Simulation summary

Formula, Space group, Theory, Result
HfTiRuRh, "P4mm, No. 99", r2SCAN meta-GGA, worst-axis resistivity scaling figure of merit ρ0 × λ 13.9 ×10⁻¹⁶ Ω m²
CoNi2Rh, "Ama2, No. 40", r2SCAN meta-GGA, worst-axis resistivity scaling figure of merit ρ0 × λ 9.00 ×10⁻¹⁶ Ω m²; transport spin polarization 44 %